First-principles data

According to PET-OMat-S (machine-learned potential), MgYAuCu (space group F-43m) has a shear modulus (Hill average) of 9.86 GPa, a Young's modulus (Hill average) of 28.37 GPa, an elastic constant C11 of 94.62 GPa, an elastic constant C12 of 66.88 GPa, an elastic constant C44 of 7.83 GPa and a Poisson's ratio (Hill average) of 0.438.
According to PET-OMAD-S (machine-learned potential), Al2GaB2N5 (space group #44) has a shear modulus (Hill average) of 153.6 GPa, a Young's modulus (Hill average) of 381.3 GPa, a Poisson's ratio (Hill average) of 0.242, a Vickers hardness (empirical estimate) of 23.19 GPa, a longitudinal speed of sound in a polycrystal of 10.43 km/s and a transverse speed of sound in a polycrystal of 6.087 km/s.
According to DFT-PBEsol, LiSc2BiO6 (lithium scandium bismuth oxide) (space group #146) has a shear modulus (Hill average) of 56.27 GPa, a Young's modulus (Hill average) of 144.7 GPa, an elastic constant C11 of 206.3 GPa, an elastic constant C12 of 93.73 GPa, an elastic constant C13 of 63.16 GPa and an elastic constant C33 of 169.4 GPa.
According to DFT-PBEsol, AlGaPSb (space group #26) has a shear modulus (Hill average) of 36.48 GPa, a Young's modulus (Hill average) of 92.40 GPa, a Poisson's ratio (Hill average) of 0.266, a Vickers hardness (empirical estimate) of 5.509 GPa and a longitudinal speed of sound in a polycrystal of 5.178 km/s.
According to DFT-PBEsol, Bi2O2Se (space group I4/mmm) has a shear modulus (Hill average) of 35.78 GPa, a Young's modulus (Hill average) of 94.43 GPa, an elastic constant C11 of 163.5 GPa, an elastic constant C12 of 78.30 GPa, an elastic constant C13 of 47.54 GPa and an elastic constant C33 of 126.1 GPa. Experiment gives it a Young's modulus of 59.9 GPa.
According to PET-OMat-S (machine-learned potential), Pb5S4Te (space group #166) has a shear modulus (Hill average) of 25.18 GPa, a Young's modulus (Hill average) of 64.12 GPa, an elastic constant C11 of 79.71 GPa, an elastic constant C12 of 27.15 GPa, an elastic constant C13 of 36.34 GPa and an elastic constant C33 of 65.42 GPa.
At the MACE-MPA-0 (machine-learned potential) level, TlLi2AsI6 (space group #148) shows a shear modulus (Hill average) of 5.88 GPa, a Young's modulus (Hill average) of 14.86 GPa, an elastic constant C11 of 25.14 GPa, an elastic constant C12 of 7.80 GPa, an elastic constant C13 of 5.31 GPa and an elastic constant C33 of 13.10 GPa.
At the DFT-PBEsol level, Na3LiSe2 (sodium lithium selenide) (space group #115) shows a shear modulus (Hill average) of 13.32 GPa, a Young's modulus (Hill average) of 34.34 GPa, an elastic constant C11 of 45.90 GPa, an elastic constant C12 of 19.47 GPa and an elastic constant C13 of 15.89 GPa.
At the DFT-PBEsol level, In3AlO6 (space group R-3) shows a shear modulus (Hill average) of 72.73 GPa, a Young's modulus (Hill average) of 191.1 GPa, an elastic constant C11 of 288.4 GPa, an elastic constant C12 of 116.6 GPa, an elastic constant C13 of 123.0 GPa and an elastic constant C33 of 239.4 GPa.
According to DFT-PBEsol, Bi2Ba2O2Te3 (space group #12) has a shear modulus (Hill average) of 20.18 GPa, a Young's modulus (Hill average) of 50.91 GPa, a Poisson's ratio (Hill average) of 0.261, a longitudinal speed of sound in a polycrystal of 2.994 km/s and a transverse speed of sound in a polycrystal of 1.702 km/s.
According to MACE-MPA-0 (machine-learned potential), Zr2SbS (space group R3m) has a shear modulus (Hill average) of 62.86 GPa, a Young's modulus (Hill average) of 160.8 GPa, an elastic constant C11 of 176.3 GPa, an elastic constant C12 of 68.94 GPa, an elastic constant C13 of 103.3 GPa and an elastic constant C33 of 208.4 GPa.
According to PET-MAD-S 1.6+D3(BJ) (machine-learned potential), Al4InSb4As (space group #8) has a shear modulus (Hill average) of 27.82 GPa, a Young's modulus (Hill average) of 71.07 GPa, a Poisson's ratio (Hill average) of 0.277, a Vickers hardness (empirical estimate) of 4.201 GPa, a longitudinal speed of sound in a polycrystal of 4.448 km/s and a transverse speed of sound in a polycrystal of 2.469 km/s.
According to PET-MAD-S 1.6 (machine-learned potential), BaLu2As2 (barium lutetium arsenide) (space group #139) has a shear modulus (Hill average) of 13.86 GPa, a Young's modulus (Hill average) of 37.28 GPa, an elastic constant C11 of 63.70 GPa, an elastic constant C12 of 27.95 GPa, an elastic constant C13 of 26.52 GPa and an elastic constant C33 of 71.77 GPa.
According to PET-OMat-S (machine-learned potential), intermetallic Fe8Co2GaSn (space group #139) has a shear modulus (Hill average) of 65.28 GPa, a Young's modulus (Hill average) of 164.1 GPa, a highest zone-centre vibration of the computed cell of 283.2 cm⁻¹, an energy of mixing from Fe4CoGa and Fe4CoSn in the P4/mmm structure of 0.303 meV/atom, a Poisson's ratio (Hill average) of 0.257 and a longitudinal speed of sound in a polycrystal of 4.853 km/s.
According to PET-OMat-S (machine-learned potential), intermetallic Y6Zn2Al3In (space group #107) has a shear modulus (Hill average) of 32.23 GPa, a Young's modulus (Hill average) of 82.20 GPa, a highest zone-centre vibration of the computed cell of 257.5 cm⁻¹, an energy of mixing from Y3ZnAl2 and Y3ZnIn2 in the P4/mmm structure of 6.419 meV/atom, a Poisson's ratio (Hill average) of 0.275 and a longitudinal speed of sound in a polycrystal of 4.559 km/s.
At the MACE-MPA-0 (machine-learned potential) level, intermetallic Sr2Pd3 (space group #71) shows a shear modulus (Hill average) of 21.78 GPa, a Young's modulus (Hill average) of 57.64 GPa, a Poisson's ratio (Hill average) of 0.323, a longitudinal speed of sound in a polycrystal of 3.510 km/s, a transverse speed of sound in a polycrystal of 1.794 km/s and an elastic Debye temperature of 206.7 K.
According to PET-OMAD-S+D3(BJ) (machine-learned potential), Cd2HgZn2Se5 (cadmium mercury zinc selenide) (space group #160) has a shear modulus (Hill average) of 17.67 GPa, a Young's modulus (Hill average) of 48.21 GPa, an elastic constant C11 of 80.63 GPa, an elastic constant C12 of 48.18 GPa, an elastic constant C13 of 42.64 GPa and an elastic constant C33 of 106.3 GPa.
According to DFT-PBEsol, CuInGa4Te8 (copper indium gallium telluride) (space group #111) has a shear modulus (Hill average) of 18.94 GPa, a Young's modulus (Hill average) of 48.11 GPa, an elastic constant C11 of 53.24 GPa, an elastic constant C12 of 31.99 GPa and an elastic constant C13 of 23.97 GPa.
According to MACE-MPA-0 (machine-learned potential), ScZnAlO4 (scandium zinc aluminum oxide) (space group #160) has a shear modulus (Hill average) of 67.23 GPa, a Young's modulus (Hill average) of 178.4 GPa, an elastic constant C11 of 270.1 GPa, an elastic constant C12 of 125.0 GPa, an elastic constant C13 of 118.9 GPa and an elastic constant C33 of 276.3 GPa.
According to PET-OMAD-S (machine-learned potential), Pt4Ti4SiGe3 (space group #215) has a shear modulus (Hill average) of 61.26 GPa, a Young's modulus (Hill average) of 162.8 GPa, a highest zone-centre vibration of the computed cell of 342.3 cm⁻¹, an energy of mixing from TiPtGe and TiPtSi in the F-43m structure of -0.809 meV/atom, a Poisson's ratio (Hill average) of 0.329 and a longitudinal speed of sound in a polycrystal of 4.941 km/s.
According to PET-OMAD-S (machine-learned potential), B2AsSb (space group #115) has a shear modulus (Hill average) of 83.04 GPa, a Young's modulus (Hill average) of 200.6 GPa, an elastic constant C11 of 232.7 GPa, an elastic constant C12 of 33.36 GPa, an elastic constant C13 of 74.03 GPa and an elastic constant C33 of 201.2 GPa.
At the PET-OMat-S+D3(BJ) (machine-learned potential) level, Al5InAsSb5 (space group #156) shows a shear modulus (Hill average) of 27.57 GPa, a Young's modulus (Hill average) of 70.64 GPa, an elastic constant C11 of 96.55 GPa, an elastic constant C12 of 35.91 GPa, an elastic constant C13 of 29.01 GPa and an elastic constant C33 of 103.1 GPa.
At the CAM-B3LYP level, YLaKRbO4 (space group #10) shows a shear modulus (Hill average) of 44.69 GPa, a Young's modulus (Hill average) of 112.8 GPa, a highest zone-centre vibration of the computed cell of 497.1 cm⁻¹, an energy of mixing from K2LaYO4 and Rb2LaYO4 in the P2/m structure of 0.464 meV/atom, a Poisson's ratio (Hill average) of 0.263 and a longitudinal speed of sound in a polycrystal of 5.371 km/s.
At the PET-MAD-S 1.6 (machine-learned potential) level, NaAuH2 (space group R-3m) shows a shear modulus (Hill average) of 7.00 GPa, a Young's modulus (Hill average) of 19.23 GPa, an elastic constant C11 of 29.13 GPa, an elastic constant C12 of 18.55 GPa, an elastic constant C13 of 20.19 GPa and an elastic constant C33 of 66.74 GPa.
According to EAM (force field), intermetallic CoNiCu (space group #44) has a shear modulus (Hill average) of 71.33 GPa, a Young's modulus (Hill average) of 186.6 GPa, a Poisson's ratio (Hill average) of 0.308, a longitudinal speed of sound in a polycrystal of 5.374 km/s, a transverse speed of sound in a polycrystal of 2.830 km/s and an elastic Debye temperature of 420.3 K.
According to PET-OMAD-S (machine-learned potential), intermetallic IrIn6 (space group #123) has a shear modulus (Hill average) of 16.37 GPa, a Young's modulus (Hill average) of 45.16 GPa, an elastic constant C11 of 95.00 GPa, an elastic constant C12 of 52.42 GPa, an elastic constant C13 of 44.45 GPa and an elastic constant C33 of 87.98 GPa.
At the MACE-MPA-0 (machine-learned potential) level, Ag3CuCl4 (silver copper chloride) (space group #121) shows a shear modulus (Hill average) of 3.72 GPa, a Young's modulus (Hill average) of 10.79 GPa, an elastic constant C11 of 38.15 GPa, an elastic constant C12 of 33.60 GPa, an elastic constant C13 of 33.26 GPa and an elastic constant C33 of 37.97 GPa.
At the MACE-MPA-0 (machine-learned potential) level, intermetallic Y2Cu3In (space group #8) shows a shear modulus (Hill average) of 17.96 GPa, a Young's modulus (Hill average) of 49.62 GPa, a Poisson's ratio (Hill average) of 0.382, a longitudinal speed of sound in a polycrystal of 3.750 km/s, a transverse speed of sound in a polycrystal of 1.641 km/s and an elastic Debye temperature of 203.1 K.
At the PET-OMAD-S (machine-learned potential) level, rhombohedral BiAlO3 (space group R3c) shows a shear modulus (Hill average) of 74.91 GPa, a Young's modulus (Hill average) of 190.1 GPa, an elastic constant C11 of 296.6 GPa, an elastic constant C12 of 119.0 GPa, an elastic constant C13 of 49.39 GPa and an elastic constant C33 of 230.7 GPa.
At the PET-OMAD-S (machine-learned potential) level, Pb3CdS4 (lead cadmium sulfide) (space group #12) shows a shear modulus (Hill average) of 23.71 GPa, a Young's modulus (Hill average) of 62.41 GPa, a Poisson's ratio (Hill average) of 0.316, a longitudinal speed of sound in a polycrystal of 3.449 km/s, a transverse speed of sound in a polycrystal of 1.788 km/s and an elastic Debye temperature of 206.2 K.
At the DFT-PBEsol level, CdKPO4 (space group #82) shows a shear modulus (Hill average) of 10.05 GPa, a Young's modulus (Hill average) of 28.17 GPa, an elastic constant C11 of 75.48 GPa, an elastic constant C12 of 36.71 GPa and an elastic constant C13 of 39.43 GPa.
At the DFT-PBEsol level, ScCu3In2O6 (scandium copper indium oxide) (space group #164) shows a shear modulus (Hill average) of 40.25 GPa, a Young's modulus (Hill average) of 110.2 GPa, an elastic constant C11 of 190.3 GPa, an elastic constant C12 of 76.34 GPa and an elastic constant C13 of 109.6 GPa.